Hf₃Ge (#86), at 600 K by r²SCAN (remark: metallic, and in good metals electrons carry most of the heat; the lattice part leaves out scattering by electrons, so may be too high) => lattice thermal conductivity (a) 1.2 W/(m K), lattice thermal conductivity (b) 1.2 W/(m K), lattice thermal conductivity (c) 1.5 W/(m K)
AuLaO₃ (#11), at 300 K by r²SCAN => lattice thermal conductivity 11 W/(m K), isotopically pure lattice thermal conductivity 11 W/(m K), lattice thermal conductivity in 100 nm grains 6.3 W/(m K), lattice thermal diffusivity 5.1 mm²/s, isochoric heat capacity 2.12 MJ/(m³ K), heat capacity weighted anharmonic linewidth percent of frequency 1.7
SnBa₄P₄ (#137), at 600 K by r2SCAN+rVV10 => lattice thermal conductivity 0.88 W/(m K), isotopically pure lattice thermal conductivity 0.88 W/(m K), lattice thermal conductivity in 100 nm grains 0.66 W/(m K), lattice thermal diffusivity 0.70 mm²/s, isochoric heat capacity 1.25 MJ/(m³ K), heat capacity weighted anharmonic linewidth percent of frequency 6.7
Hf₇CeO₁₆ (#2), at 600 K by r²SCAN => lattice thermal conductivity (a) 3.1 W/(m K), lattice thermal conductivity (b) 3.0 W/(m K), lattice thermal conductivity (c) 2.7 W/(m K)
ScSeS (P-1), at 600 K by r²SCAN => lattice thermal conductivity 1.4 W/(m K), isotopically pure lattice thermal conductivity 1.4 W/(m K), lattice thermal conductivity in 100 nm grains 1.3 W/(m K), lattice thermal diffusivity 0.75 mm²/s, isochoric heat capacity 1.89 MJ/(m³ K), heat capacity weighted anharmonic linewidth percent of frequency 6.0
Ca₃Na₂Si₃O₁₀ (#15), at 300 K by r²SCAN => lattice thermal conductivity 4.2 W/(m K), isotopically pure lattice thermal conductivity 4.2 W/(m K), lattice thermal conductivity in 100 nm grains 3.1 W/(m K), lattice thermal diffusivity 1.9 mm²/s, isochoric heat capacity 2.24 MJ/(m³ K), heat capacity weighted anharmonic linewidth percent of frequency 2.0
Sn₃BaS₆ (#11), at 300 K by r2SCAN+rVV10 => lattice thermal conductivity 1.3 W/(m K), isotopically pure lattice thermal conductivity 1.3 W/(m K), lattice thermal conductivity in 100 nm grains 0.96 W/(m K), lattice thermal diffusivity 0.81 mm²/s, isochoric heat capacity 1.58 MJ/(m³ K), heat capacity weighted anharmonic linewidth percent of frequency 4.5
InScMnS₄ (#74), at 600 K by r²SCAN => lattice thermal conductivity 2.6 W/(m K), isotopically pure lattice thermal conductivity 2.6 W/(m K), lattice thermal conductivity in 100 nm grains 1.7 W/(m K), lattice thermal diffusivity 1.4 mm²/s, isochoric heat capacity 1.86 MJ/(m³ K), heat capacity weighted anharmonic linewidth percent of frequency 5.4